Simulation summary

NiCo4 (11-3) surface [P2_1/m, #11] by r²SCAN -> surface energy σ 2.5 J m⁻²
Fe4Re7Mo (11-20) surface [R3m, #160] by r²SCAN -> surface energy σ 2.9 J m⁻²
S [P3121], (10-10) surface by r2SCAN+D4 -> surface energy σ 0.1 J m⁻²
ZrPd2Pt [Cmcm], (001) surface by r²SCAN -> surface energy σ 1.6 J m⁻²
Fe3Mn2Ge (10-12) surface [P6_3/mmc, #194] by r²SCAN -> surface energy σ 1.8 J m⁻²
FeMn2Ti3N (111) surface [F-43m, #216] by r²SCAN -> surface energy σ 2.0 J m⁻²
NiAs-type magnesium telluride (20-23) surface [P6_3/mmc, #194] by r2SCAN+rVV10 -> surface energy σ 0.6 J m⁻²
titanium dioxide (111) surface [C2, #5] by r²SCAN -> surface energy σ 0.9 J m⁻² [observed: TiO2 (rutile, P42/mnm): mean surface energy 2.2 J/m² (calorimetry)]